When a surface O atom (bonded to Si, and to B of the adsorbate; 0.3 Å below the adsorbate-free surface's top heavy atom) beside the adsorbed product of the step O-H* + B2H6 → O-B2H5* + H2 on hydroxylated α-cristobalite SiO₂(101) (single silanols, 4.9 OH/nm²) (adsorption density 0.61 nm⁻²) is calculated with PBEsol ΔSCF on r²SCAN+rVV10 geometries (remark: its lab check passed, but had no case like this; the product may have lower forms), the O 1s core-electron binding energy (CEBE) from the adsorbate-free substrate's vacuum level on a scale anchored to one measured line is 538.15 eV and the ΔBE(O 1s) vs. the substrate peak is 0.21 eV.
We ran PBEsol ΔSCF on r²SCAN+rVV10 geometries on a surface O atom (bonded to H and Al, and to Si of the adsorbate; donating an H bond to Cl; 0.5 Å below the adsorbate-free surface's top heavy atom) beside reacted SiMe2Cl2 (split into C2H6ClSi (on O) and Cl (with no bond to the surface)) on OH-terminated amorphous Al₂O₃ (7.2 OH nm⁻²) (adsorption density 0.90 nm⁻²) (remark: its lab check passed, but had no case like this; one small patch, and a learned potential made the glass; the surface is metastable, as it has a lower form; other products may be lower) and found that its O 1s core-electron binding energy (CEBE) from the adsorbate-free substrate's vacuum level on a scale anchored to one measured line is 538.01 eV and its ΔBE(O 1s) vs. the substrate peak is 1.97 eV.
We ran HSE06 ΔSCF on r²SCAN+rVV10 geometries on an O atom (bonded to H and C, and to Hf of the surface; donating an H bond to O) of intact adsorbed EtOH on clean m-HfO₂(-111) (adsorption density 0.76 nm⁻²) (remark: its lab check passed, but had no case like this) and found that its O 1s core-electron binding energy (CEBE) from the adsorbate-free substrate's vacuum level on a scale anchored to one measured line is 537.74 eV and its ΔBE(O 1s) vs. the substrate peak is 2.26 eV.